[DFT-r2SCAN] hexagonal YPt₃Ga₂ (P6/mmm, hexagonal): mean Bader effective charge Q_B of Y = 1.88 e, mean Bader effective charge Q_B of Pt = -1.00 e, mean Bader effective charge Q_B of Ga = 0.56 e